Simulation summary

Within HSE06 + spin-orbit coupling, holes in In4S3 [Pnnm, #58] is found to have a Seebeck coefficient (1e+18 cm⁻³ doping, 600 K) of 521 uV/K, a Seebeck coefficient (1e+19 cm⁻³ doping, 600 K) of 327 uV/K, a Seebeck coefficient (1e+20 cm⁻³ doping, 600 K) of 162 uV/K and a Seebeck coefficient (1e+21 cm⁻³ doping, 600 K) of 44 uV/K.
ZrCuSiAs-type LaMnAsO [P4/nmm] was studied in r²SCAN, where its La c-axis RMS displacement at 298 K equals 0.080 Å, its La RMS displacement ⊥ c at 298 K equals 0.073 Å, its Mn c-axis RMS displacement at 298 K equals 0.098 Å, its Mn RMS displacement ⊥ c at 298 K equals 0.086 Å, its As c-axis RMS displacement at 298 K equals 0.087 Å and its As RMS displacement ⊥ c at 298 K equals 0.088 Å.
stannite-type AZTS was studied in r²SCAN, where its isotropic average of the static dielectric tensor equals 9.8, its mean energy ⟨ħω⟩ of the polar phonon modes equals 34 meV and its mean phonon frequency equals 22 meV.
Within r²SCAN, YPdZn [Pnma, #62] is found to have a plasma frequency along the a axis of 4.2 eV, a plasma frequency along the b axis of 5.1 eV and a c-axis plasma frequency of 2.7 eV.
Within r²SCAN+U and HSE06, PdCrF6 [P-1, #2] is found to have a highest LO frequency of the IR-active modes of 654 cm-1.
Ag2In2Te3Se [C2, #5] was studied in HSE06 + spin-orbit coupling, where its undoped thermopower at 600 K with ∇T along the direction of best electrical conduction equals -432 uV/K, its undoped thermopower at 900 K with ∇T along the direction of best electrical conduction equals -292 uV/K, its zero-doping Seebeck coefficient at 600 K in the second most conductive principal direction equals -476 uV/K, its zero-doping Seebeck coefficient at 900 K in the second most conductive principal direction equals -312 uV/K, its thermoelectric power of the undoped crystal along its least conducting principal axis at 600 K equals -505 uV/K and its thermoelectric power of the undoped crystal along its least conducting principal axis at 900 K equals -331 uV/K.
Holes in PdAu2F6 [P-1] was studied in HSE06 + spin-orbit coupling (remark: The holes are so heavy that they may hop rather than move in bands, which the calculation assumes), where its Seebeck coefficient (1e+18 cm⁻³ doping, 600 K) equals 807 uV/K, its Seebeck coefficient (1e+19 cm⁻³ doping, 600 K) equals 609 uV/K, its Seebeck coefficient (1e+20 cm⁻³ doping, 600 K) equals 411 uV/K and its Seebeck coefficient (1e+21 cm⁻³ doping, 600 K) equals 213 uV/K.
Within r²SCAN, Ti2NiRuSb2 [I-42d, #122] is found to have a static dielectric constant ε0 of 29.3.